Computed values

With PBEsol, we obtain for In₆P₃AsSb₂ [P3m1, trigonal] (uniaxial strain ε = -1.5% along [11̄00]) (remark: without LO-TO splitting) a top optical phonon of 313 cm⁻¹.
With rVV10, we obtain for Hf2PtSe3Te3 [Cm] (-3% uniaxial strain along [010], other dimensions held) (remark: without LO-TO splitting) a top optical phonon of 210 cm⁻¹.
Calculations on ordered AlAs₀.₂Sb₀.₈ [R3m, rhombohedral] with PBEsol (remark: without LO-TO splitting) yield a top optical phonon of 353 cm⁻¹.
With PET-OMat-S (machine-learned potential), we obtain for purple plague (AuAl₂) [Fm3̄m, cubic] ((111)-plane biaxial strain: -1.5%) (remark: without LO-TO splitting) a top optical phonon of 251 cm⁻¹.
With r²SCAN, we obtain for YAl₂ [P6/mmm, hexagonal] (remark: without LO-TO splitting) a top optical phonon of 362 cm⁻¹.
With PBEsol, we obtain for Mg2NiAg3 [R-3m] (on the lattice of Mg2NiCu3) (remark: without LO-TO splitting) a top optical phonon of 466 cm⁻¹.
With r²SCAN, we obtain for IrCu₃Ag₂ [P3̄m1, trigonal] (remark: without LO-TO splitting) a top optical phonon of 231 cm⁻¹.
With r²SCAN, we obtain for AgPbBr₃ [Pm, monoclinic] ((001)-plane biaxial strain: +2.4%) (remark: without LO-TO splitting) a top optical phonon of 151 cm⁻¹.
Calculations on MgZrAuZn [F4̄3m, cubic] with PET-OMat-S (machine-learned potential) (remark: without LO-TO splitting) yield a top optical phonon of 236 cm⁻¹.
With PBEsol, we obtain for Mg₂CdZnO₄ [Amm2, orthorhombic] (remark: without LO-TO splitting) a top optical phonon of 568 cm⁻¹.
With LDA, we obtain for CoBiSe [Pmn2₁, orthorhombic] (remark: without LO-TO splitting) a top optical phonon of 264 cm⁻¹.
With r2SCAN+D3(BJ), we obtain for TiRe₃S₆Te₂ [P3m1, trigonal] (remark: without LO-TO splitting) a top optical phonon of 424 cm⁻¹.
With r²SCAN, we obtain for Sr2PtZn [R3m] (remark: without LO-TO splitting) a top optical phonon of 187 cm⁻¹.
With r²SCAN, we obtain for La₂NiO₂ [I4/mmm, tetragonal] (same cell size and shape as La₂NiN₂) (remark: without LO-TO splitting) a top optical phonon of 541 cm⁻¹.
Calculations on NbGeP [P4/nmm, tetragonal] with HSE06 (remark: without LO-TO splitting) yield a top optical phonon of 388 cm⁻¹.
Calculations on Ba₂SrS₃ [Immm, orthorhombic] with SOGGA11 (remark: without LO-TO splitting) yield a top optical phonon of 183 cm⁻¹.